Task: estimate the r2SCAN+D3(BJ)-ATM result for Na at the Ta position in B-Ta₂O₅ (1 in 8).
Answer: net spin magnetization integrated over the cell 4 μ_B and max. atomic spin moment m_s 1.260 μ_B

Q: What does DFT-r2SCAN give for tetragonal RuZn₃ (No. 139)?
A: The electronic density of states near the Fermi level (within about 0.2 eV) is 0.438 states/eV per atom.